DFT results

r²SCAN gives NiZnAl4 (space group I4/mcm) a G of 47 GPa and a Young modulus of 123 GPa.
r²SCAN predicts that the (11-20) surface of Mg2In (space group P-62m) has a surface formation energy of 0.73 J m⁻².
r²SCAN gives MgZnS2 (space group Pna21) a ρ<sub>calc</sub> of 3.02 g/cm³, an energy above the convex hull of competing phases of 23 meV/atom and a cohesion energy of 3.58 eV atom⁻¹.
r²SCAN predicts that a (10-10)-oriented surface of hexagonal Zr<sub>6</sub>PtSb<sub>2</sub> (space group No. 189) has a surface formation energy of 1.65 J m⁻².
GGA-PBEsol gives cubic ordered V<sub>3</sub>Sn<sub>0.5</sub>Si<sub>0.5</sub> (space group No. 200) a G of 56 GPa and a Young modulus of 153 GPa.
r²SCAN gives monoclinic Hg<sub>3</sub>In<sub>2</sub>Te<sub>6</sub> (space group No. 5) a volume of 35.7 Å³ per atom.
r²SCAN predicts that a (100)-oriented surface of B2 ScIr has an E<sub>vac</sub> − E<sub>F</sub> of 3.65 eV.
the RPA on formation and cohesion (on r2SCAN's orbitals) predicts that BaSiTeO6 (space group P312) has a RPA cohesive energy of 4.92 eV atom⁻¹ and an E<sub>f</sub> (RPA) of -2.34 eV atom⁻¹.
r²SCAN gives orthorhombic CsBaPS<sub>4</sub> (space group No. 62) a ρ<sub>calc</sub> of 3.47 g/cm³, an energy above the convex hull of competing phases of -43 meV/atom and a cohesion energy of 3.99 eV atom⁻¹.
r²SCAN gives orthorhombic Ba<sub>4</sub>S<sub>3</sub>Cl (space group No. 65) a calculated E<sub>g</sub> of 0.00 eV.
HSE predicts that 6H-BaTcO3 (space group P63/mmc) has a calculated E<sub>g</sub> of 2.90 eV.
r2SCAN+rVV10 gives tetragonal Cs<sub>2</sub>Na<sub>4</sub>Zn<sub>2</sub>O<sub>5</sub> (space group No. 136) a total magnetic moment per atom of 0.00 μB per atom.
r2SCAN+rVV10 predicts that orthorhombic La<sub>3</sub>Ni<sub>4</sub>As<sub>4</sub> (space group No. 71) has a ΔH<sub>f</sub> of -1.06 eV atom⁻¹.
r2SCAN+rVV10 gives monoclinic Cd<sub>5</sub>OS<sub>4</sub> (space group No. 4) a calculated E<sub>g</sub> of 1.23 eV.
r2SCAN+rVV10 gives trigonal Sr<sub>2</sub>(CN<sub>2</sub>)F<sub>2</sub> (space group No. 164) a ρ<sub>calc</sub> of 3.62 g/cm³, an energy above the convex hull of competing phases of 9 meV/atom and a cohesion energy of 5.69 eV atom⁻¹.
r²SCAN gives a (10-11)-oriented surface of rhombohedral Mg<sub>3</sub>Rh<sub>3</sub>Bi (space group No. 166) a surface formation energy of 1.12 J m⁻².
r²SCAN gives hexagonal Co<sub>3</sub>Ru (space group No. 187) a ΔH<sub>f</sub> of 0.15 eV atom⁻¹.
HSE predicts that tetragonal BeIn<sub>2</sub>S<sub>4</sub> (space group No. 121) has a HSE06-calculated scattering efficiency S of the strongest Raman band above 50 cm⁻¹ of 967.6 10⁻⁹ per cm and steradian, a sum of HSE06 scattering efficiencies of all Raman peaks above 50 cm⁻¹ excluding longitudinal optical phonons of 2816.1 10⁻⁹ per cm and steradian, an area of the most intense Raman band as a percentage of the total spectral area (HSE06) of 34 % and a frequency of the highest optical mode at Γ calculated with the HSE06 hybrid functional, neglecting LO–TO splitting of 547 cm^-1.
r2SCAN+rVV10 predicts that the (010) surface of CdGaSbS (space group Pmn21) has a surface formation energy of 0.49 J m⁻².
r2SCAN+U predicts that trigonal FeAs<sub>2</sub>O<sub>6</sub> (space group No. 162) has a volume of 10.2 Å³ per atom.
r²SCAN predicts that orthorhombic Ti<sub>2</sub>O<sub>3</sub> (space group No. 70) (non-spin-polarized) has a calculated E<sub>g</sub> of 0.00 eV. As measured, Ti2O3 (phase not stated) has a band gap of 0.2 eV (semiconducting phase below 390 K).
r²SCAN predicts that tetragonal LaCuAl<sub>3</sub> (space group No. 107) has a ρ<sub>calc</sub> of 4.81 g/cm³, an energy above the convex hull of competing phases of -30 meV/atom, a cohesion energy of 4.24 eV atom⁻¹ and a N(E<sub>F</sub>) of 0.27 per eV per atom.
r²SCAN predicts that tetragonal RbIn<sub>4</sub> (space group No. 139) has a ρ<sub>calc</sub> of 5.82 g/cm³, an energy above the convex hull of competing phases of -30 meV/atom, a cohesion energy of 2.31 eV atom⁻¹ and a N(E<sub>F</sub>) of 0.30 per eV per atom.
r²SCAN predicts that a (21-34)-oriented surface of rhombohedral Sc<sub>3</sub>TiO<sub>6</sub> (space group No. 148) has a surface formation energy of 1.36 J m⁻².